crystal, symmetry, system, method, remark, result
HfSi2 (hafnium disilicide), Cmcm, "unsupported (110) film with a thickness of 1.89 nm, made, 32 atomic layers, symmetric Si termination, as-cut d_12 = 0.38 Å to the subsurface Si layer", DFT (r2SCAN), not checked against measurements, "excess energy over the bulk crystal (0 K, surplus atoms referred to diamond Si) 0.179 eV/atom; excess energy per nominal surface area (0 K, surplus atoms referred to diamond Si) 1.67 J/m²"
"SiCl4* → SiCl3* + Cl* elementary reaction on Si-terminated ZrSi2 ((021) facet, axes c < a < b)", -, -, optB88-vdW//rev-vdW-DF2, the same calculation in rev-vdW-DF2 missed its lab check; DFT didn't follow the whole path, activation barrier from the adsorbed reactant 0.33 eV; energy of the transition state relative to the gas-phase reactant -0.15 eV
reaction AlCl* → Al* + Cl* on Al/Rh-terminated RhAl(110) precovered with 5.9 Cl per nm², -, cell cross-section 1.01 nm^2, rev-vdW-DF2, "this method missed its lab check on clean surfaces' barriers; an adsorbed state may be short-lived; only an estimate, as no saddle converged", activation barrier from the adsorbed reactant 1.43 eV; reverse activation barrier from the separately adsorbed products 0.17 eV
Ga-Zn-O in the amorphous phase (Ga:Zn at. ratio 1:5), -, "O atom (bonded to 4 Zn; 3.89 Å from the defect) at interstitial H (charge -1; as a hydroxyl; nearest metals Ga at 2.4 Å, Zn at 2.6 Å, Zn at 2.7 Å, Zn at 2.8 Å and Zn at 2.8 Å)", DFT (r2SCAN), "not checked against measurements; a learned potential made the glass; metals trap two of the electrons, and in HSE06 such forms are almost never as stable as charge +1; includes a lasting rearrangement of the glass; without the cell's charged background, about 0.2 eV higher per unit of positive charge; with the core hole its sign may differ", initial-state O 1s binding-energy shift (relative to its element's mean in the defect-free film) 0.15 eV; initial-state O 1s binding-energy shift (relative to the same atom without the defect) -0.14 eV
bare Ru(0001), -, "ordered monolayer of the alkyne C12H5F17 (R-C≡CH → RCC* + ½ H2, R = 1H,1H,2H,2H-perfluorodecyl), 2.27 molecules per nm², 1 per cell", rev-vdW-DF2, this kind of calculation missed its lab check; such tilts were far too large, tilt of the tails from the surface normal 52 degrees
beta-silicon carbide, -, "Fe dopant on a Si site, total magnetization (μB): 3 for q = +1, 4 for q = 0", HISS, "from an extrapolated curve; such barriers missed their lab check, and real ones can be far lower", classical capture barrier from the configuration-coordinate curves (electron capture at charge +1) 2.28 eV; classical capture barrier from the configuration-coordinate curves (hole capture at charge 0) 0.10 eV
single F adatom on the bare wurtzite ZnO(10-10) surface, -, -, transition-state theory on PBEsol with r2SCAN+rVV10's prefactor, the same calculation in r2SCAN+rVV10 missed its lab check on barriers, rate per path of hopping in the second easiest direction (25 °C) 5.3e-17 s⁻¹; rate per path of hopping in the second easiest direction (100 °C) 3.7e-11 s⁻¹; rate per path of hopping in the second easiest direction (250 °C) 0.00017 s⁻¹; rate per path of hopping in the second easiest direction (400 °C) 0.86 s⁻¹
clean (110) facet of NiAl, -, "ordered monolayer of the amine C18H39N (R-NH2 → RNH2*, R = octadecyl), grafting density 3.46 molecules/nm², 2 per simulation cell", rev-vdW-DF2, this kind of calculation missed its lab check; such changes were mostly too negative, change in work function on coating -2.47 eV